First-principles data

tetragonal Zr2CN (space group P4/mmm, #123) was studied in LAK, where its electronic density of states near the Fermi level (within about 0.2 eV) equals 0.227 states/eV per atom and its mean Fermi speed equals 8.834 10⁵ m/s.
Within DFT-PBEsol, BeVN2 (space group P63/mmc) (on the lattice of BeMnN2) is found to have an electronic density of states near the Fermi level (within about 0.2 eV) of 0.604 states/eV per atom.
Within DFT (r2SCAN), monoclinic Sn2Si3C4Ge (space group Cm, #8) (biaxially strained by +1% in the (001) plane) (remark: doubtful: the k-mesh, or the interpolation on it, may be too coarse) is found to have an electronic density of states near the Fermi level (within about 0.2 eV) of 0.090 states/eV per atom.
CsCl-type HgLa (space group Pm-3m, #221) was studied in revPBE, where its electronic density of states near the Fermi level (within about 0.2 eV) equals 1.356 states/eV per atom and its mean Fermi speed equals 3.398 10⁵ m/s.
tetragonal TaCrC2 (space group P4/mmm, #123) (lattice fixed to that of VTaC2) was studied in DFT-PBE, where its electronic density of states near the Fermi level (within about 0.2 eV) equals 0.518 states/eV per atom, its mean Fermi speed equals 3.369 10⁵ m/s, its spin polarisation of the electronic states near the Fermi level equals 44.94 %, its Voigt–Reuss–Hill shear modulus equals 183.9 GPa, its E_Hill equals 450.8 GPa and its C11 equals 545.4 GPa.
HfZrNi6 (space group P-6m2) was studied in revPBE, where its electronic density of states near the Fermi level (within about 0.2 eV) equals 0.262 states/eV per atom.
Within DFT (LDA), monoclinic NiPt2PdSi4 (space group Pm, #6) (lattice fixed to that of CoPt2NiSi4) is found to have an electronic density of states near the Fermi level (within about 0.2 eV) of 0.280 states/eV per atom.
Within PBE+D3, Cu3As (space group Pm-3m) is found to have an electronic density of states near the Fermi level (within about 0.2 eV) of 0.286 states/eV per atom.
Within DFT-PBEsol, rhombohedral Nb2CN (space group R-3m, #166) (biaxially strained by -0.5% in the (10-10) plane) is found to have an electronic density of states near the Fermi level (within about 0.2 eV) of 0.316 states/eV per atom, a mean Fermi speed of 7.391 10⁵ m/s, a ΔE vs. the undeformed cell of 1.197 meV atom⁻¹ and an avg. in-plane stress (+ = tension) of -3.228 GPa.
tetragonal Pd2BaSb2 (space group P4/mmm, #123) (lattice fixed to that of BaPd2As2) was studied in DFT (r2SCAN), where its electronic density of states near the Fermi level (within about 0.2 eV) equals 0.273 states/eV per atom.
trigonal TaScSe2Te2 (space group P3m1, #156) (+2% strain along the [11-20] axis, no transverse cell relaxation) was studied in PBE+D3(BJ) (remark: doubtful: the k-mesh, or the interpolation on it, may be too coarse), where its electronic density of states near the Fermi level (within about 0.2 eV) equals 0.649 states/eV per atom.
hexagonal AuMg3 (space group P63/mmc, #194) (biaxially strained by +1.6% in the (0001) plane) was studied in DFT-PBEsol, where its electronic density of states near the Fermi level (within about 0.2 eV) equals 0.318 states/eV per atom, its ΔE vs. the undeformed cell equals 4.537 meV atom⁻¹ and its avg. in-plane stress (+ = tension) equals 2.306 GPa.
Within DFT-PBE, monoclinic GaCuSTe (space group Pm, #6) is found to have an electronic density of states near the Fermi level (within about 0.2 eV) of 0.693 states/eV per atom.
Pb2FeNbO6 (space group P4/mmm) (-1% uniaxial strain along [001]) was studied in DFT-PBE (remark: not the ground state), where its electronic density of states near the Fermi level (within about 0.2 eV) equals 0.283 states/eV per atom, its spin polarisation of the electronic states near the Fermi level equals -44.25 %, its largest local magnetic moment (spin contribution) equals 3.430 μ_B, its ΔE vs. the undeformed cell equals 0.614 meV atom⁻¹ and its uniaxial stress (tension positive) equals -1.168 GPa. When unstrained PbFe0.5Nb0.5O3 (alloy, rhombohedral perovskite, R3) is measured, the ordered moment is 2.55 μB (polycrystal, for Fe, 4.2 K, neutron diffraction).
hexagonal close-packed Re was studied in DFT (LDA), where its electronic density of states near the Fermi level (within about 0.2 eV) equals 0.771 states/eV per atom.
trigonal Ti3LiS6 (space group P-3m1, #164) (biaxially strained by +1% in the (0001) plane) was studied in PBE+D3(BJ), where its electronic density of states near the Fermi level (within about 0.2 eV) equals 0.384 states/eV per atom, its ΔE vs. the undeformed cell equals 1.875 meV atom⁻¹ and its avg. in-plane stress (+ = tension) equals 1.755 GPa.
Within DFT-PBEsol, orthorhombic Ga2In2Sb3As (space group Pmm2, #25) (remark: doubtful) is found to have an electronic density of states near the Fermi level (within about 0.2 eV) of 0.021 states/eV per atom.
NbSiC2 (space group R3m) (+1.5% uniaxial strain along [1-100]) was studied in DFT-PBEsol, where its electronic density of states near the Fermi level (within about 0.2 eV) equals 0.446 states/eV per atom, its mean Fermi speed equals 3.478 10⁵ m/s, its ΔE vs. the undeformed cell equals 2.373 meV atom⁻¹ and its uniaxial stress (tension positive) equals 4.702 GPa.
rhombohedral ordered Ge0.2Si0.8C (space group R3m, #160) was studied in vdW-DF-cx, where its electronic density of states near the Fermi level (within about 0.2 eV) equals 0.171 states/eV per atom.
Within PBE+D4, trigonal GaLiSSe (space group P3m1, #156) is found to have an electronic density of states near the Fermi level (within about 0.2 eV) of 0.186 states/eV per atom.
hexagonal ZnSiN2 (space group P-6m2, #187) (pressure: 4 GPa) was studied in DFT (LDA), where its electronic density of states near the Fermi level (within about 0.2 eV) equals 0.365 states/eV per atom and its mean Fermi speed equals 3.598 10⁵ m/s.
Within DFT (LDA), orthorhombic InLiOTe (space group Pmm2, #25) (biaxially strained by -2.25% in the (001) plane) is found to have an electronic density of states near the Fermi level (within about 0.2 eV) of 0.285 states/eV per atom and a mean Fermi speed of 4.710 10⁵ m/s.
Within DFT-PBE, monoclinic PbSn4Ge3 (space group Pm, #6) (sheared by +1.5% between the [010] and [001] axes) is found to have an electronic density of states near the Fermi level (within about 0.2 eV) of 0.105 states/eV per atom.
Within DFT (r2SCAN), trigonal WTiCs2I6 (space group P-3m1, #164) is found to have an electronic density of states near the Fermi level (within about 0.2 eV) of 0.420 states/eV per atom.